Simulation summary

Q: What does r2SCAN give for rhombohedral La5NS4 (R-3m, rhombohedral)?
A: The average volume per atom is 24.0 Å^3/atom.

Task: estimate the r²SCAN+U+rVV10 result for trigonal CrMgCsCl6 (P312, trigonal).
Answer: average volume per atom 29.5 Å^3/atom

Task: estimate the r²SCAN shifted to the HSE06 gap result for monoclinic ZrSc2Li2S6 (C2/m, monoclinic).
Answer: RI (λ = 589 nm, ⊥ ab plane) 2.55, refractive index na at 589 nm 2.86 and refractive index at 589 nm for light polarized along b 2.88

Task: estimate the r2SCAN result for tetragonal W2B (I4/mcm, tetragonal).
Answer: color coordinate L* 75, CIELAB a* 0.00, CIELAB yellow-blue coordinate b* -1 and CIE 1976 a,b chroma 1

Q: What does r2SCAN give for orthorhombic ordered LaGe0.25Si0.75 (Pmm2, orthorhombic)?
A: The N(EF) is 0.48 per eV per atom.

Q: What does r²SCAN+rVV10 give for Ba6Sn2OS (Fm-3m)?
A: The N(EF) is 0.020 per eV per atom.

Q: What does r2SCAN give for tetragonal ZnRu5Ti4 (P4/mmm, tetragonal)?
A: The ε2^inter(3 eV) is 30 and the ε2^inter(5 eV) is 13.

Q: What does r2SCAN give for hexagonal AgF (P63/mmc, hexagonal)?
A: The bulk modulus is 72 GPa.
Experimentally, AgF (6-coordinated, Fm-3m) has a bulk modulus of 61 GPa.

Task: estimate the r2SCAN result for Ga2SnS4 (Cccm).
Answer: ΔEf -0.69 eV per atom

Q: What does r2SCAN give for orthorhombic NiV2 (Fmmm, orthorhombic)?
A: The plasma energy is 5.38 eV, the rms band velocity at the Fermi level is 3.84 ×10⁵ m/s, the resistivity–mean free path product (ρλ) is 6.82 ×10⁻¹⁶ Ω m², the minimum plasma frequency is 4.58 eV, the maximum plasma frequency is 6.69 eV and the figure of merit ρλ along the optimal transport axis is 4.25 ×10⁻¹⁶ Ω m².

Q: What does r2SCAN give for ScNiPtGa (P-3m1)?
A: The N(EF) is 0.58 per eV per atom.

Task: estimate the r²SCAN+rVV10 result for triclinic C20H10La2O18 (P-1, triclinic).
Answer: La 5d electron count per atom (filled states) 1.1, occupied La 5d band centre relative to the VBM -3.97 eV, La 4f electron count per atom (filled states) 0.2, occupied La 4f band centre relative to the VBM -2.62 eV, H 1s electron count per atom (filled states) 0.5 and occupied H 1s band centre relative to the VBM -6.34 eV

Task: estimate the r²SCAN+rVV10 result for trigonal ZrCdCl6 (P-31m, trigonal).
Answer: average Bader volume of Cd 16.3 Å3, average Bader volume of Zr 11.6 Å3 and average Bader volume of Cl 31.4 Å3

Task: estimate the r²SCAN+rVV10 result for rhombohedral Np3ScK4S8 (R-3m, rhombohedral).
Answer: mh (∥ ab) 0.84 mₑ and mh* along c 16 mₑ

Q: What does r2SCAN give for orthorhombic NiCuGeS4 (Imma, orthorhombic)?
A: The Cu 3d electron count per atom (filled states) is 9.6, the normalized first moment of the occupied Cu 3d projected density of states about EF is -2.55 eV, the Ni 3d electron count per atom (filled states) is 8.5, the normalized first moment of the occupied Ni 3d projected density of states about EF is -2.93 eV, the Ge 4s electron count per atom (filled states) is 1.3 and the normalized first moment of the occupied Ge 4s projected density of states about EF is -9.98 eV.

Task: estimate the r2SCAN result for monoclinic Au2Pd6Fe (C2/m, monoclinic).
Answer: plasma energy 4.27 eV, rms band velocity at the Fermi level 4.41 ×10⁵ m/s, resistivity–mean free path product (ρλ) 15.5 ×10⁻¹⁶ Ω m², minimum plasma frequency 3.97 eV, maximum plasma frequency 4.69 eV and figure of merit ρλ along the optimal transport axis 14.4 ×10⁻¹⁶ Ω m²